Simulation summary

crystal; space group; system; method; remark; total magnetic moment per atom [μB per atom]; experiment
MnAl; Pm-3m; +2.4% biaxial strain in the (001) plane; MN12-SX; -; 1.62; -
Ga₂Co₄MnV; R3̄m; -; PBEsol; -; 0.74; -
Ni₂Co₃; P4/mmm; -; HSE06; -; 1.41; Co0.6Ni0.4 (alloy, Fm-3m): saturation moment per atom = 1.33 μB
NiCu₂Ba₂O₂Se₂; I4/mmm; -; r2SCAN; -; 0.10; -
Fe2Co5Ni5; C2/m; -; r2SCAN; -; 1.52; -
ReSnF₆; R3̄; on the lattice of PbReF6; PBEsol; -; 0.38; -
PbCr₇; I4/mmm; -; AM05; doubtful; 0.24; -
AlCoRuMo; Pmmm; on the lattice of TaRuCoAl; HSEsol; -; 0.49; -
Ni₂CoTiGe₂; P4mm; -; PBEsol; doubtful: two programs disagree under PBEsol; 0.30; -
SnAlNi; F4̄3m; on the lattice of NiAlGe; rSCAN; -; 0.00; -
CoPtFe₃Mn₃; P4mm; -; BEEF-vdW; doubtful; 0.70; -
MnKCl₃; Pm3̄m; -2% biaxial strain in the (111) plane; r2SCAN+rVV10; -; 0.00; -
Al₃CrHg₂O₈; R3̄m; -; revTPSS; -; 0.21; -
Co2Ni3Al3; Amm2; at 2.5 GPa; PBEsol; -; 0.13; -
NiK₃O₂; P4₂/mnm; -; rSCAN; -; 0.17; -
Co; Fm-3m; spins tetrahedral; WC; -; 0.00; Co (close-packed cubic, Fm-3m): saturation moment per atom = 1.7 μB